Computed values

According to HSE06 on r²SCAN geometries, an In atom (bonded to 5 O; 3.52 Å from the defect) at an O vacancy (charge 0; the missing O was bonded to 3 In; nearest metals In at 1.3 Å, In at 1.7 Å, In at 3.4 Å, Zn at 3.5 Å and In at 3.5 Å) in amorphous In-Zn oxide (In:Zn = 2:1) (remark: such values missed their lab check, which had only other elements; a learned potential made the glass; the structure isn't a minimum in HSE06; it may ionize in a larger cell; includes a lasting rearrangement of the glass; the sign means little, as η is near 1) has a quadrupole coupling C_Q of ¹¹⁵In of 134 MHz.